First-principles data

cubic HgCd3S4 (P-43m, No. 215)
functional: derived from a search for surface states (r²SCAN+rVV10)
remark: may differ on a face or cut of like energy
bulk bandgap retention at the surface with a semilocal functional: 100 %

rhombohedral ZnAlAsSe (R3m, No. 160)
functional: derived from a search for surface states (r²SCAN)
bulk bandgap retention at the surface with a semilocal functional: 100 %

CdZnGe2P4 (I-4)
functional: derived from a search for surface states (r²SCAN)
remark: may differ on a face or cut of like energy
bulk bandgap retention at the surface with a semilocal functional: 64 %

Cd8Te7Se (F-43m)
functional: derived from a search for surface states (r²SCAN+rVV10)
bulk bandgap retention at the surface with a semilocal functional: 100 %

Sc6TeO12 (R-3)
functional: derived from a search for surface states (r²SCAN)
bulk bandgap retention at the surface with a semilocal functional: 90 %

tetragonal Zn2GeSiAs4 (I-4, No. 82)
functional: derived from a search for surface states (r²SCAN)
remark: may differ on a face or cut of like energy
bulk bandgap retention at the surface with a semilocal functional: 56 %

monoclinic Hf3SnO8 (P2, No. 3)
functional: derived from a search for surface states (r²SCAN)
bulk bandgap retention at the surface with a semilocal functional: 77 %

tetragonal Ag2MgSiTe4 (I-42m, No. 121)
functional: derived from a search for surface states (r²SCAN+rVV10)
bulk bandgap retention at the surface with a semilocal functional: 100 %

orthorhombic SrLaCuSe3 (Pnma, No. 62)
functional: derived from a search for surface states (r²SCAN)
remark: may differ on a face or cut of like energy
bulk bandgap retention at the surface with a semilocal functional: 84 %

wurtzite-stannite Cu2HgSiS4
functional: derived from a search for surface states (r²SCAN)
remark: may differ on a face or cut of like energy
bulk bandgap retention at the surface with a semilocal functional: 98 %

orthorhombic CuRhSnS4 (Imma, No. 74)
functional: derived from a search for surface states (r²SCAN)
remark: may differ on a face or cut of like energy
bulk bandgap retention at the surface with a semilocal functional: 0.00 %

tetragonal ZnBeTe2 (P-4m2, No. 115)
functional: derived from a search for surface states (r²SCAN)
remark: may differ on a face or cut of like energy
bulk bandgap retention at the surface with a semilocal functional: 94 %

FeSbS (P21/c)
functional: derived from a search for surface states (r²SCAN)
remark: may differ on a face or cut of like energy
bulk bandgap retention at the surface with a semilocal functional: 25 %

Al4SiC4 (P63mc)
functional: derived from a search for surface states (r²SCAN)
remark: may differ on a face or cut of like energy; a learned potential puts a cut that couldn't be used 0.64 J/m² lower
bulk bandgap retention at the surface with a semilocal functional: 0.00 %

Ba3Lu2O6 (I4/mmm)
functional: derived from a search for surface states (r²SCAN)
remark: may differ on a face or cut of like energy
bulk bandgap retention at the surface with a semilocal functional: 96 %

tetragonal Zn3BeSe4 (I-42m, No. 121)
functional: derived from a search for surface states (r²SCAN)
remark: may differ on a face or cut of like energy
bulk bandgap retention at the surface with a semilocal functional: 100 %

wurtzite-stannite Cu2ZnGeS4 (Pmn21)
functional: derived from a search for surface states (r²SCAN)
bulk bandgap retention at the surface with a semilocal functional: 100 %

chalcopyrite CuGaS2
functional: derived from a search for surface states (r²SCAN)
remark: may differ on a face or cut of like energy
bulk bandgap retention at the surface with a semilocal functional: 100 %

trigonal Cd3PCl3 (P-3m1, No. 164)
functional: derived from a search for surface states (r²SCAN+rVV10)
remark: may differ on a face or cut of like energy
bulk bandgap retention at the surface with a semilocal functional: 68 %

orthorhombic BaYAgSe3 (Cmcm, No. 63)
functional: derived from a search for surface states (r²SCAN+rVV10)
remark: may differ on a face or cut of like energy
bulk bandgap retention at the surface with a semilocal functional: 100 %

Tl2Cu2Hf3Se8 (C2/m)
functional: derived from a search for surface states (r²SCAN)
remark: a narrow gap among heavy atoms, without spin-orbit coupling
bulk bandgap retention at the surface with a semilocal functional: 100 %

Sc2TeSe2 (Immm)
functional: derived from a search for surface states (r²SCAN)
remark: may differ on a face or cut of like energy
bulk bandgap retention at the surface with a semilocal functional: 100 %

tetragonal BaS3 (P-421m, No. 113)
functional: derived from a search for surface states (r²SCAN+rVV10)
remark: may differ on a face or cut of like energy
bulk bandgap retention at the surface with a semilocal functional: 94 %

trigonal Bi2Mg4O9 (P-3c1, No. 165)
functional: derived from a search for surface states (r²SCAN)
remark: may differ on a face or cut of like energy
bulk bandgap retention at the surface with a semilocal functional: 100 %